A Ga atom (bonded to 4 O; 2.70 Å from the defect) at interstitial H (charge -1; as a hydroxyl; nearest metals Zn at 2.5 Å, Ga at 2.7 Å, In at 2.7 Å, Zn at 2.7 Å and In at 2.9 Å) in amorphous In-Ga-Zn oxide (In:Ga:Zn = 3:1:1) was studied in r²SCAN (remark: not checked against measurements; a learned potential made the glass; it may ionize in a larger cell; metals trap two of the electrons, and in HSE06 such forms are almost never as stable as charge +1; without the cell's charged background, about 0.2 eV higher per unit of positive charge; with the core hole its sign may differ), where its ΔEB(Ga 1s, initial state) with respect to the pristine-film Ga average equals 0.01 eV and its Ga 1s BE shift (initial state only, same atom, defective minus pristine) equals 0.18 eV.